DFT results

Formula	Symmetry	Method	Remark	Formation energy [eV/atom]
Rb₄Al₃InGa₂	Imm2	DFT-HSE06	-	-0.1
Y5Bi4Sb	Immm	vdW-DF-C09	doubtful: it includes the strain energy of another functional's geometry	-1.0
Al₄Se₃STe₂	Cm	DFT-r2SCAN	-	-0.9
Ge₂PtS₂Te₂	C2/m	BEEF-vdW	doubtful: it includes the strain energy of another functional's geometry	-0.2
Pd3AsSe	C2/m	PET-OMAD-S (machine-learned potential)	-	-0.3
Ca4MgTe4S	Immm	DFT-HSE06	doubtful: it includes the strain energy of another functional's geometry	-1.7
ZnBi₂F₈	C2/m	DFT-HSE06	-	-2.5
CuAgHgSiSe₂Te₂	Aem2	DFT (LDA)	doubtful: it includes the strain energy of another functional's geometry	-0.1
BaGeO3	P212121	WC	doubtful: it includes the strain energy of another functional's geometry	-2.3
SrTaIr2Al	I-4m2	DFT-PBEsol	-	-0.5
Rh4NiPt3Ge4	P-43m	optB86b-vdW	-	-0.4
NbPtCu₄	F4̄3m	DFT-HSE06	doubtful: it includes the strain energy of another functional's geometry	-0.2
CaZnOS	P63mc	SevenNet-l3i5 (machine-learned potential)	-	-1.9
ScZr₈	I4/mmm	r2SCAN+SOC	doubtful: it includes the strain energy of another functional's geometry	0.1
Ba₂HfSe₄	I4/mmm	PET-OMAD-S (machine-learned potential)	-	-1.7
Fe₄Co₈SiGe₃	Pm3̄m	DFT-PBEsol	-	-0.2
CoPt5	Cmmm	DFT-HSE06	doubtful: it includes the strain energy of another functional's geometry	-0.3
SrCaS₂	I4₁/amd	vdW-DF-C09	-	-2.5
ZrTi₅Ga₂C₂	Amm2	DFT-HSE06	-	-0.8
Mn₅Ge₃	Im3̄m	rVV10	-	0.1
Ag₃O	P3̄1m	DFT-HSE06	-	0.0
Hf₃NbN₄	C2/c	DFT-PBEsol	-	-1.8
HfTiS₂Se₂	Pm	rVV10	-	-1.4
SiTe	Cmc21	MS2	doubtful: it includes the strain energy of another functional's geometry	0.0
HfNbSeSTe₂	P1	vdW-DF3-opt1	doubtful: it includes the strain energy of another functional's geometry	-0.9
Mn₂FeGa	Fm3̄m	DFT-r2SCAN	doubtful: it includes the strain energy of another functional's geometry	-0.1
HfZr2TiS8	C222	DFT-r2SCAN	-	-1.6
Ti2InN	P63/mmc	SevenNet-l3i5 (machine-learned potential)	-	-1.1
Ba₃SrV₂O₈	Amm2	DFT-r2SCAN	-	-3.0
AsP₃	Cm	DFT (LDA)	doubtful: it includes the strain energy of another functional's geometry	0.1
Hg₂STe	I4̄2d	DFT-r2SCAN	-	-0.2
La3Rh2In3	P-62m	DFT-r2SCAN	-	-0.7